r²SCAN predicts that H at an interstitial site in amorphous In-Ga-Zn oxide (In:Ga:Zn = 2:2:1 at. ratio) (simulation cell of 168 atoms, sample ID 7, Fermi level at the conduction band bottom, energies vs. ½H2) (remark: a learned potential made the glass; the activation energy is too high, to judge by measurements) has an E_f + E_m (lowest formation energy, long-range migration barrier), q = +1 of 0.12 eV. HSE06 gives chromium replacing gallium in alpha-Ga2O3 (space group R-3c) a nearest-neighbour distance d_NN of Cr (neighbour: O), charge 0 of 1.96 Å and a displacement of Cr from the lattice site in charge state 0 of 0.09 Å. r²SCAN+rVV10 gives Al6 cluster adsorbed on clean InP(110) (no reaction with the surface) (remark: this method missed its lab check; may include a change of the surface itself; rests on an intact structure that is metastable against reacting with the surface; the flat form isn't level) an energy of the heaped or upright form less the flat-lying form of 0.36 eV. HSE06 gives boron replacing aluminum in cubic ordered In0.75Al0.25As (space group P-43m) (ordered phase of the alloy) a nearest-neighbour distance d_NN of B (neighbour: As), charge 0 of 2.16 Å and a displacement of B from the lattice site in charge state 0 of 0.01 Å. LAK on r²SCAN geometries predicts that an O atom (bonded to 1 In and 2 Ga; 2.91 Å from the defect) at interstitial H (charge +1; as a hydroxyl; nearest metals Ga at 2.5 Å, In at 2.7 Å, Ga at 2.8 Å, In at 3.1 Å and Ga at 3.2 Å) in amorphous oxide with a metal composition of In:Ga:Zn = 1:4:1 (remark: such values missed their lab check; a learned potential made the glass) has a ¹⁷O C_Q of 3.54 MHz. PBE0-D3(BJ)/SMD//B3LYP-D4 predicts that the aqueous cleavage of the B-O bond of B(OH)2-OSi(OH)3 (a cluster model of borosilicate glass) by acetic acid (explicit solvation by 3 further H2O, 1 mol dm⁻³ etchant, by an associative mechanism) (remark: this method missed its lab check) has a Gibbs free energy barrier at 25 °C (largest rise from the reactants or any preceding minimum) of 61.7 kJ mol⁻¹ and a lg(k/s⁻¹) per bond from Eyring theory at 25 °C and c(etchant) = 1 mol/L of 2.0. HSE06 predicts that chlorine replacing nitrogen in wurtzite AlN (space group P63mc) (ground-state structure at each charge state q) (remark: not checked against measurements) has a defect level E(+1/0) − E_v, hydrostatic strain with ΔV/V₀ = -1.5% of 5.067 eV, a defect level E(+1/0) − E_v, hydrostatic strain with ΔV/V₀ = +1.5% of 5.114 eV, a Fermi level above E_V at which the stable charge state changes between +1 and 0, with -2% biaxial strain in the (001) plane of 4.900 eV, a Fermi level above E_V at which the stable charge state changes between +1 and 0, with +2% biaxial strain in the (001) plane of 5.189 eV, a Fermi level above E_V at which the stable charge state changes between +1 and 0, for the lowest-energy defect orientation at -1% strain under uniaxial stress along [100] of 5.081 eV and a Fermi level above E_V at which the stable charge state changes between +1 and 0, for the lowest-energy defect orientation at +1% strain under uniaxial stress along [100] of 5.118 eV. harmonic transition-state theory on r²SCAN+rVV10//rev-vdW-DF2 gives the formation of C2H6* and Al* from Al(C2H5)* and H* on the Al-terminated RuAl (100) facet (remark: the same calculation in rev-vdW-DF2 missed its lab check on barriers; a lower minimum lies just before the saddle) a 200 °C forward rate constant per site at unit coverages, log10(k/s⁻¹) of -0.7, a 300 °C forward rate constant per site at unit coverages, log10(k/s⁻¹) of 1.8 and a 400 °C forward rate constant per site at unit coverages, log10(k/s⁻¹) of 3.5. vdW-DF2 predicts that trimethylaluminum (TMA) adsorbed on clean Co(0001) (coverage 1.19 per nm², reacted: split into AlCH3 (on Co) and 2 × CH3 (on Co), 2 Al-C bonds opened) (remark: the same calculation in r2SCAN+rVV10 missed its lab check) has a reactive adsorption energy (against half a free Al2Me6 molecule) of -0.21 eV. one-shot HSE06 on r²SCAN+rVV10 orbitals and geometries gives a free-standing (001) film of 6 cation layers cut from polar orthorhombic (Pca21) HfO2 (polar axis c, in-plane lattice relaxed, with areas as cut, bare, faces named by its polarization as cut) (remark: not checked against measurements; the film left that phase as it relaxed, and what it became depends on the search; the k-mesh can miss a band edge) an IP of the P+ surface of 8.68 eV, an ionization energy (IE) at the face with negative polarization charge of 8.68 eV, an EA (positive polar face) of 2.84 eV, an electron affinity (EA) on the face with negative polarisation charge of 2.84 eV and a calculated band-gap energy (counting any surface states) of 5.8 eV. r²SCAN+rVV10 gives the SnS-type GeSe monolayer (armchair strain: +2%, zigzag axis: fixed, ions relaxed, initial structure: polar) (remark: not checked against measurements) a minimum Ge–Se distance for 5-fold coordinated Ge of 2.53 Å and a distance from 5-coordinate Ge to its farthest Se neighbor of 3.53 Å. r²SCAN gives an O atom (bonded to 3 In and 1 Zn at 2.01 to 2.33 Å) in amorphous oxide with a metal composition of In:Ga:Zn = 3:1:2 (quenched, defect-free, sample ID 1) (remark: such values missed their lab check; a learned potential made the glass) a ¹⁷O C_Q of 3.89 MHz and a η_Q of 0.74. TASK on r²SCAN geometries predicts that O-site-doped ZnO (P63mc, [F]/([F]+[O]) = 2.78%, N_F = 1.2×10²¹ cm⁻³) (periodic dopants in charge state q = 0, undoped lattice parameters from r2SCAN, w/o SOC) (remark: not checked against measurements) has an E_F − E_C (undoped host with the same number of electrons in jellium) of 1.150 eV. r²SCAN+rVV10//rev-vdW-DF2 gives RhF on Rh(111) with 4.0 preadsorbed I atoms per nm² (surface cell area 1.01 nm²) (remark: the same calculation in rev-vdW-DF2 missed its lab check on clean surfaces; the slab's lower magnetic state isn't used) a formation energy relative to Rh(s), HF(g) and H2(g) of 1.14 eV and a weakening of adsorption relative to the clean surface (positive if weaker) of 0.12 eV. RPBE//rev-vdW-DF2 predicts that the reaction SiH2I2* → SiH2I* + I* on Ni/Si-terminated NiSi(111) precovered with 2.6 Si per nm² (1.16 nm² cell) (remark: not checked against measurements) has a reaction energy with each species adsorbed separately of -0.97 eV. RPBE ΔSCF on r²SCAN+rVV10 geometries gives an N atom (bonded to 2 C and Ta; one of 3 alike) of gaseous (tert-butylimido)tris(diethylamido)tantalum (Ta(NtBu)(NEt2)3) (isolated molecule) (remark: its lab check passed, but lacked some of these elements) a N 1s binding energy (referenced to the vacuum level, calibrated to one measured line) of 402.73 eV and an E_B(N 1s) − E_B(N 1s of N bonded to 3 H in gas-phase NH3) of -2.79 eV. ωB97M-V//PBE0-D3(BJ) predicts that the gas-phase reaction SbH2(OSiMe3) → SbH2 + OSiMe3 (remark: not checked against measurements) has a BDE_298 of 331.1 kJ mol⁻¹, a reaction free energy at 298 K and 1 bar of 283 kJ mol⁻¹, a reaction free energy at 500 K and 1 bar of 248 kJ mol⁻¹ and a reaction free energy at 700 K and 1 bar of 214 kJ mol⁻¹. PBEsol ΔSCF on HSE06 geometries gives a C atom (bonded to 1 C at 1.73 Å and 4 Si at 1.88 to 1.92 Å; 2.7 Å from the defect's centre; 1.4 Å into the 4H-SiC from the interface at the Si face (0001) of 4H-SiC) at interstitial H (charge +1; 0.6 Å into the amorphous SiO2 from the interface at the Si face (0001) of 4H-SiC) in a stack of SiO2 on the polar faces of 4H-SiC (remark: atoms' shifts narrowly missed their lab check; one small model of the interface) a C 1s BE shift vs. the same atom without the defect of 2.74 eV, an initial-state C 1s binding energy shift relative to the same atom in the defect-free structure of 2.93 eV and a screening part of the defect-induced C 1s core-level shift (same atom, with vs. without the defect) of -0.19 eV. ωB97X-D3(BJ) predicts that gaseous GeF4(PMe3) (name: tetrafluoro(trimethylphosphine)germanium) has a zero point energy (ZPE) of 3.407 eV. PBEsol predicts that diffusion of the Sb(Si)-Vac(Si) complex in 4H-SiC (path: the lowest for long-range travel, charge -2) (remark: a rival form or path lies close; not checked against measurements) has a volume of migration, defined as +∂E_m/∂p of -2.3 Å³. r²SCAN+rVV10 gives an unsupported (011) nanosheet comprising 8 cationic layers of orthorhombic Pca21-Hf0.5Zr0.5O2 (polarization along c, Hf and Zr on alternating planes, (1×2) surface cell of 75 Å² with 1 extra F⁻ on the positive side and 1 F on O sites on the negative side) (remark: not checked against measurements) a mean nearest-neighbor cation–anion distance in cation layer 1 from the polarization's positive face of 2.098 Å, a mean nearest-neighbor cation–anion distance in cation layer 2 from the polarization's positive face of 2.141 Å, a mean nearest-neighbor cation–anion distance in cation layer 3 from the polarization's positive face of 2.122 Å, a mean nearest-neighbor cation–anion distance in cation layer 4 from the polarization's positive face of 2.133 Å, a mean nearest-neighbor cation–anion distance in cation layer 5 from the polarization's positive face of 2.124 Å and a mean nearest-neighbor cation–anion distance in cation layer 6 from the polarization's positive face of 2.125 Å. ωB97X-D3(BJ) predicts that gaseous SeHI⁻ (doublet, anion of: hydridoiodoselenium) has a harmonic wave number ν̃ of vibration 1 of 3 in order of increasing energy of 129 cm⁻¹, a harmonic wave number ν̃ of vibration 2 of 3 in order of increasing energy of 378 cm⁻¹ and a harmonic wave number ν̃ of vibration 3 of 3 in order of increasing energy of 2487 cm⁻¹. LDA predicts that Mg-Si co-doped wurtzite GaN with 8.33% Mg and 8.33% Si on the cation sites ((0001) film, 0% biaxial strain, one Ga40Mg4Si4N48 SQS) (remark: not checked against measurements) has an a-axis length of 3.146 Å and a lattice parameter c of 5.127 Å. rev-vdW-DF2 gives TiBr2* → TiBr* + Br* on the Al-terminated Al3Ti(110) surface (remark: this method puts whole depositions too far uphill; the program warned about an electronic state) a reaction energy with each species adsorbed separately of 0.60 eV.